crystal & space group & system & method & remark & result \\
\hline
homogeneous gas reaction in which PtCl2(CO) oxidatively adds H2S to afford PtH(SH)Cl2(CO) & - & - & ωB97X-D3(BJ) & a species has a lower, rearranged form & q(Pt) (Hirshfeld, product) 0.44 e \\
B on Si's site with added H near the interface of nitrided SiO2 on 4H-SiC(11-20) & - & 1.9 Å into the 4H-SiC from interface 1 & hybrid DFT (HSE06) & one site in one model; shallow levels aren't counted & energetically favoured defect charge q throughout the energy gap of 4H-SiC 0.00 e \\
Si(110) with a monolayer of H (one on each outermost Si atom) & - & etch step H(g) → H (on the site's neighbour Si), with the surface's Si-Si parted (the first reaction of H• near the Si-Si chain bond of (*Si)(*SiH)2SiH), 1.25 nm² cell & HSE06-D3(BJ)//r2SCAN+rVV10 & its k-points omit Γ, so the gap may be too wide & calculated energy gap E$_g$ of the thin slab with its surface states prior to the reaction 2.51 eV; energy of the highest occupied state of the initial slab, referenced to vacuum -5.54 eV; E$_{LUMO}$ (slab, before reaction, vs. vacuum) -3.03 eV; calculated energy gap E$_g$ of the thin slab with its surface states after reaction, before product desorption 1.48 eV \\
decomposition of surface-bound CH$_3$CH$_2$I to surface-bound C$_2$H$_5$ and I on Ru(0001) with 2.9 coadsorbed PF$_3$ per nm² & - & 1.02 nm² cell & rev-vdW-DF2 & this method missed its lab check on clean surfaces' barriers & activation barrier relative to the adsorbed reactant 0.44 eV; reverse activation energy relative to the separately adsorbed products 1.99 eV; coverage-induced shift of the transition-state energy from its clean-surface value, both relative to the gas phase 0.21 eV \\
a-In–Ga–Zn–O with cation ratio In:Ga:Zn = 5:1:6 & - & In atom (bonded to 6 O; 3.90 Å from the defect) at an O vacancy holding one H (charge +1; as H on metal; the missing O was bonded to 1 In and 2 Zn; nearest metals Zn at 1.9 Å, Zn at 2.0 Å, In at 2.3 Å, Zn at 2.8 Å and Zn at 3.1 Å) & DFT (r2SCAN) & such values missed their lab check, which had only other elements; a learned potential made the glass; includes a lasting rearrangement of the glass & nuclear quadrupole interaction constant C_Q(¹¹⁵In) 103 MHz; EFG tensor asymmetry 0.19 \\
Ag (elemental silver) & No. 225 & vacancy-mediated migration of Co, on Ag's site, paired with a vacancy of Ag & RPBE on r2SCAN geometries & the same calculation in r2SCAN missed its lab check on differences between solutes & E$_a$ for diffusion, equilibrium c$_v$ 1.28 eV; Q at fixed vacancy concentration 0.64 eV \\
iridium interstitial in hydrogenated SiCN glass, 21 at.% hydrogen & - & charge +3, mean over cells' lowest sites & DFT (r2SCAN) & the glass is a bond-switching model; the guest binds to a flaw of the glass in some cells & atoms-in-molecules (AIM) charge on Ir -0.59 e; total magnetic moment 0.0 Bohr magnetons \\
O$_2$* → 2 O* on MeCp-precovered Rh(111) (1.9 MeCp nm⁻²) & - & 1.57 nm² cell & harmonic transition-state theory on r2SCAN+rVV10//rev-vdW-DF2 & the same calculation in rev-vdW-DF2 missed its lab check on clean surfaces' barriers; any barrier to entering the layer is left out; the slab's lower magnetic state isn't used & log10 of the unblocked reaction probability per gas-surface encounter at 300 °C (no blocking by the layer) 0.0 \\
elementary step CH$_3$CCCCH$_2$* → CH$_3$CC* + CH$_2$C* over the Al/Rh termination of RhAl(110) after deposition of 15.8 Al atoms per nm² & - & 1.01 nm² cell & rev-vdW-DF2 & this method missed its lab check on clean surfaces' barriers; the surface itself rearranges; only an estimate, as no saddle converged & activation barrier relative to the adsorbed reactant 1.22 eV; reverse activation energy relative to the separately adsorbed products 1.21 eV \\
VN (vanadium mononitride) & No. 187 & Cl bound to the V vacancy, Cl next to 6 N and 3 V, including the vacancy's formation, Cl taken from HCl with release of H2, removed V referred to the pure element & RPBE on rescaled r2SCAN geometries & not checked against measurements & energy of solution ΔE$_{sol}$ (ZPE not included) 10.03 eV; impurity solution energy after r2SCAN zero-point correction 10.03 eV \\
indium gallium oxide (amorphous, 1 In per 2 Ga) & - & O atom (bonded to 1 In and 2 Ga; 3.44 Å from the defect) at interstitial H (charge -1; as H on metal; nearest metals Ga at 1.7 Å, In at 1.9 Å, In at 2.4 Å, Ga at 2.9 Å and Ga at 3.4 Å) & DFT (r2SCAN) & such values missed their lab check; a learned potential made the glass; usually not the lowest form at this charge & C_Q(¹⁷O) 4.95 MHz; EFG tensor asymmetry 0.49 \\
the reaction SiH3Cl* → SiH2Cl* + H* on Ni-terminated δ-Ni2Si(100) (axes b < a < c) precovered with 13.4 Si per nm² & - & 1.05 nm² cell & harmonic transition-state theory on optB88-vdW//rev-vdW-DF2 & the same calculation in rev-vdW-DF2 missed its lab check on clean surfaces' barriers; the surface itself rearranges & log10 of the forward rate coefficient in s⁻¹ at 200 °C 5.2; log10 of the forward rate coefficient in s⁻¹ at 300 °C 6.3; log10 of the forward rate coefficient in s⁻¹ at 400 °C 7.1; log10 of the reverse rate constant in s⁻¹ at 300 °C, per site at unit coverages -2.9; log10 of the reaction probability per gas-surface collision at 300 °C -4.8 \\
a-In–Ga–Zn–O with cation ratio In:Ga:Zn = 5:1:3 & - & Zn atom (bonded to 5 O; to 4 O without the defect; 3.66 Å from the defect) at an O vacancy with one H 3.7 Å away (charge +1; as H on metal; the missing O was bonded to 3 In and 1 Zn; the metals nearest to the vacant site are Zn at 1.6 Å, In at 2.1 Å, In at 2.6 Å, Zn at 3.0 Å and In at 3.0 Å) & LAK on r2SCAN geometries & such values missed their lab check; a learned potential made the glass & ⁶⁷Zn NQCC (C_Q) 35.6 MHz \\
quartz (silicon dioxide) & No. 154 & $\mathrm{Cd_{Si}}$, charge +1, spin 3/2, about C1 symmetry, nucleus: O with 1 Si at 1.59 Å and 1 Cd at 2.02 Å, 2.58 Å from the atom with the most spin & DD-PBE0 on HSE06 geometries & a lower, rearranged state exists & a$_{iso}$(¹⁷O) -12.6 MHz; ¹⁷O dipolar hyperfine coupling T (A∥ = a$_{iso}$ + 2T) -2.41 MHz; ¹⁷O quadrupole coupling constant 3.72 MHz; spin density integrated over the atom's Voronoi cell 0.044 electrons \\
diffusion of the O self-interstitial in bulk corundum Al2O3 & - & charge 0 & DFT (PBEsol) & the same calculation in r2SCAN missed its lab check & diffusion barrier 1.11 eV \\
HfH(NH)Cl(ads) → HfHCl(ads) + NH(ads) on mixed-terminated (Hf/N) HfN(100) & - & - & r2SCAN+rVV10//rev-vdW-DF2 & this method puts whole depositions too far uphill & energy change of the surface reaction, each species adsorbed on its own 1.84 eV \\
4H-SiC & P63mc & Ti on Si's site next to interstitial F, 4H polytype, charge 0, spin 1/2, on the quasi-cubic site of Si, about Cs symmetry, nucleus: Si with 4 C at 1.83 to 1.91 Å, 3.23 Å from the atom with the most spin, mean of 2 alike & DD-PBE0 on HSE06 geometries & this charge is never the stable one & spin density integrated over the atom's Voronoi cell 0.007 electrons \\
single N-for-O substitution in an amorphous oxide with cation composition In:Ga:Zn = 1:2:1 & - & at an O site originally bonded to Ga at 1.82 Å, Ga at 1.87 Å, In at 2.08 Å & hybrid DFT (HSE06) & a learned potential made the glass; not checked against measurements, and a related check on crystals missed; a single hole may be bound too weakly; one site in one model; includes a lasting rearrangement of the glass & (0/1+) defect level below the bottom of the conduction band 1.30 eV; (0/1+) defect level above the top of the valence band 1.45 eV \\
hexagonal lanthanum(III) oxide & No. 164 & $\mathrm{Al_{La}}$-$\mathrm{Vac_{O}}$ complex, charge -1, spin 1/2, on the O site with 4 La at a mean 2.39 Å, about Cs symmetry, nucleus: La with 7 O at 2.33 to 2.73 Å, 3.85 Å from the atom with the most spin, mean of 2 alike & PBEsol on HSE06 geometries & hardly checked against measurements for such a metal; the orbital term is left out, and may be large; the isotropic part lacks core polarization & isotropic part of the ¹³⁹La hyperfine tensor 16.1 MHz; anisotropic ¹³⁹La hyperfine coupling constant b (A∥ = a + 2b) -0.35 MHz \\
BCl$_3$/GaN(10$\bar{1}$0) with Ga–F capping on every top Ga and N–H capping on every top N & - & coverage 1.01 per nm², reacted: split into BFCl2 (with F from the surface, unbound) and Cl (on Ga), 1 B-Cl bond opened & r2SCAN+rVV10 & not checked against measurements; other products may be lower & reactive adsorption energy relative to the gas-phase molecule (negative = exothermic) -1.45 eV \\
zinc-blende aluminum arsenide & - & $\mathrm{Al_{As}}$, net spin 1 μB at charge -1 and 0 μB at charge -2 & DFT (r2SCAN) & this method missed its lab check & (2−/1−) defect level above the top of the valence band 1.44 eV; (2−/1−) defect level below the bottom of the conduction band 0.37 eV \\
monoclinic hafnium dioxide & No. 14 & $\mathrm{Ag_{Hf}}$, charge -2, spin 1/2, about C1 symmetry, nucleus: Hf with 7 O at 1.99 to 2.27 Å, 3.7 Å from the atom with the most spin & DD-PBE0 on HSE06 geometries & - & spin density integrated over the atom's Voronoi cell 0.004 electrons \\
an O vacancy with added 2 F near the interface of monoclinic HfO2(001) on amorphous SiO2 & - & 0.8 Å into the monoclinic HfO2 from interface 2 & HISS & one site in one model; a lower state of another sort isn't counted; not checked against measurements & passivation reaction energy (negative if exothermic) exchanging atoms with F2 molecules (Fermi level at mid-gap of monoclinic HfO2) -9.27 eV; passivation reaction energy (negative if exothermic) from 2 HF, releasing H2 (Fermi level at mid-gap of monoclinic HfO2) -3.19 eV \\
gallium zinc oxide (amorphous, 1 Ga per 2 Zn) & - & O atom (bonded to 1 Ga and 2 Zn; 3.24 Å from the defect) at an O vacancy holding one H (charge -1; as H on metal; the missing O was bonded to 1 Ga and 2 Zn; nearest metals Zn at 1.3 Å, Zn at 2.0 Å, Ga at 2.7 Å, Ga at 3.2 Å and Ga at 3.4 Å) & HSE06 on r2SCAN geometries & such values missed their lab check; a learned potential made the glass; metals trap two of the electrons, and in HSE06 such forms are almost never as stable as charge +1; the sign means little, as η is near 1 & C_Q(¹⁷O) 4.97 MHz \\
clean Nb(110) surface & - & etch step CHF3(g) → CHF (on 4 Nb) + 2 F (each on 3 Nb) (CHF3 breaking its C-F bond), 1.23 nm² cell & rev-vdW-DF2//r2SCAN+rVV10 & not checked against measurements & ΔE$_{ads}$ before reaction (negative if bound) -0.12 eV; reaction energy ΔE$_r$ from the isolated reactants to the product -4.76 eV \\
HfO$_2$:Nd (6.25 cat%) in the monoclinic P21/c phase with compensating V_O on 1.56% of sites & - & clamped to the polar phase's (001) plane at -2% biaxial strain, in its own lowest orientation, one quasi-random Hf30Nd2O63 cell & HSE06 on r2SCAN+rVV10 geometries & not checked against measurements; 4f levels left out & calculated band gap E$_g$ (counting any defect levels) 5.12 eV \\
the reaction TaCl5* → TaCl4* + Cl* on Al-terminated Al3Ta(110) precovered with 17.9 Ta per nm² & - & 1.4 nm² cell & harmonic transition-state theory on r2SCAN+rVV10//rev-vdW-DF2 & the same calculation in rev-vdW-DF2 missed its lab check on clean surfaces' barriers; may be too fast, as any rise to the separated fragments isn't counted; further bonds break past the saddle & log10 of the reaction probability per gas-surface collision at 300 °C 0.0 \\
amorphous In-Zn oxide (In:Zn = 5:1) & - & O atom (neighbours Zn at 2.00 Å (which has 4 O), In at 2.14 Å (5 O), In at 2.19 Å (5 O), In at 2.23 Å (7 O)), defect-free, quenched sample 3, 1 eV broadening, energy scale calibrated to ZnO's measured peak & r2SCAN with a full core hole & not checked against measurements; a learned potential made the glass & peak absorption cross section at the oxygen K edge (1st peak out of 4) 1.08 Mb; X-ray absorption cross-section σ at the 2nd of 4 O K-edge peaks 0.69 Mb; O K-edge XAS peak height (absolute cross section, 3rd of 4 peaks) 0.82 Mb; O K-edge absorption cross section at the 4th of 4 peaks 0.42 Mb \\
TaC & Fm-3m & Sn migration by the vacancy mechanism, on C's site, paired with a vacancy of C & DFT (r2SCAN) & not checked against measurements; activation energies built on it missed their lab check & barrier to long-range 3D migration 3.39 eV; peak energy of the highest impurity–vacancy exchange step, measured from the most strongly bound impurity–vacancy pair 3.15 eV \\
gallium zinc oxide (amorphous, 2 Ga per 1 Zn) & - & Ga atom (with a share of the trapped electrons; neighbours O at 1.85, 1.94 and 1.99 Å; nearest metal Ga at 2.38 Å; 2.45 Å from the defect) at interstitial H (charge -1; as a hydroxyl; nearest metals Ga at 2.4 Å, Zn at 2.5 Å, Ga at 2.7 Å, Zn at 2.8 Å and Ga at 2.9 Å) & LAK on r2SCAN geometries & such values missed their lab check; a learned potential made the glass; metals trap two of the electrons; includes a lasting rearrangement of the glass; the sign means little, as η is near 1 & C_Q (e²qQ/h) of ⁷¹Ga -30.6 MHz; EFG tensor asymmetry 0.87 \\
a-InGaZnO$_4$ with OH coverage of 6.9 nm⁻² & - & surface Ga atom (bonded to 4 O, and to N of the adsorbate; 1.1 Å below the adsorbate-free surface's top heavy atom) beside the adsorbed product of the step O-Ga(NMe2)2* + H2O → O-Ga(NMe2)(OH)* + HNMe2 (earlier: Ga(NMe2)3 monomer binds at O-H and loses NMe2 as HNMe2), coverage 0.86 per nm² & PBEsol ΔSCF on r2SCAN+rVV10 geometries & its lab check passed, but had no case like this; one small patch, and a learned potential made the glass; the surface is metastable, as it has a lower form; its calibration, in a metal, may not carry over; the product may have lower forms & binding energy E$_b$ of the gallium 2p3/2 level with respect to the vacuum level of the surface without adsorbates (calibrated to one measured line) 1121.78 eV \\
near-interface oxygen vacancy in a-ZrO$_2$/a-SiO$_2$ & - & 0.3 Å into the amorphous SiO2 from interface 2, at a site bonded to 1 Si + 2 Zr & hybrid DFT (HSE06) & one site in one model; this method missed its lab check & A$_{iso}$(29Si) of the atom with the highest spin population, q = +1 -652.5 MHz \\